DFT results

DFT-HSE06 run on BiScTe3, point defect v_Sc⁰ in a sheet, 35-atom supercell finished: separation of the outermost nuclei along the surface normal = 7.205 Å, mean radial shift ⟨Δr⟩ of the defect's first neighbours (negative if inward) = -0.017 Å, maximum host-atom displacement Δr_max = 0.128 Å
DFT-HSE06 run on triclinic Cs2Hg3S8Sn2 (P-1), point defect Ga_Hg (3-fold site), 1 in every 6 substituted finished: computed largest Eg near the Fermi energy = 2.248 eV, computed occupied-unoccupied gap = 0.000 eV
DFT-r2SCAN run on tetragonal CuMg4Pt (I422), point defect v_Cu⁰, 48-atom supercell finished: electronic DOS in a window of about ±0.4 eV centered on the Fermi energy = 0.368 states/eV per atom
r²SCAN+SOC run on hexagonal Ag6CaLa2 (P6/mmm), point defect v_Ag⁰, relative to the pure elements, supercell of 27 atoms finished: formation energy = 0.89 eV